Q: What does DD-RSH-CAM give for a F atom occupying an As lattice site (F(As)) in ordered AlSb0.75As0.25 in P-43m (alloy with ordered site occupancies) (remark: spin-orbit coupling matters here, and is left out)?
A: The transition level (2+/0) above E_v is 0.46 eV and the transition level (2+/0) below E_c is 1.01 eV.

Q: What does DD-PBE0 on HSE06 geometries give for the complex formed by Na in an interstitial position and a S atom occupying an O lattice site (Na(i)–S(O)) in quartz (silica) in P3_221 (charge 0, spin 1/2, about C1 symmetry, nucleus: O with 2 Si at 1.59 to 1.73 Å and 1 Na at 2.48 Å, 1.73 Å from the atom with the most spin)?
A: The ¹⁷O Fermi contact term is -118 MHz, the ¹⁷O anisotropic HFCC A_aniso (A∥ = A_iso + 2A_aniso) is -18.0 MHz, the electric quadrupole interaction constant eQV_zz/h of O-17 is -4.73 MHz and the local spin population from Voronoi analysis is 0.123 electrons.

Q: What does r2SCAN give for diffusion of interstitial Co in m-zirconia (path: the lowest for long-range travel within one plane, charge +3) (remark: a change of spin could lower the barrier; a rival form or path lies close; the supercell may bias an open shell's anisotropy; not checked against measurements)?
A: The lowest eigenvalue of the saddle-point elastic dipole tensor relative to the orientation-averaged ground state (positive for lattice expansion) is 6.8 eV, the intermediate principal component of the activation elastic dipole, saddle point minus orientation-averaged ground state (positive if it expands the crystal) is 15.7 eV and the largest principal value of the saddle-point elastic dipole tensor relative to the orientationally averaged ground-state dipole tensor (positive for lattice expansion) is 28.8 eV.

Task: estimate the r2SCAN molecular dynamics result for one impact of a neutral 25 eV Ar atom on aminated monoclinic HfO2(001), with 3.8 bridging NH2 and 3.8 bridging OH per nm², after adding 3.8 HF per nm² (normally incident, aimed 0.12 Å from F at height 0.3 Å and 1.94 Å from Hf at depth 0.8 Å, substrate temperature 0 K, depths relative to the highest substrate atom, negative above it) (remark: the total energy wasn't well conserved; one trajectory, not a mean).
Answer: potential energy change at 292 fs 8.66 eV and potential energy change at 373 fs 7.67 eV